First-principles data

| formula | symmetry | method | remark | highest optical phonon frequency at Γ [cm⁻¹] |
|---|---|---|---|---|
| HfSnSi2CGe3 | Cm | r2SCAN meta-GGA | without LO-TO splitting | 706 |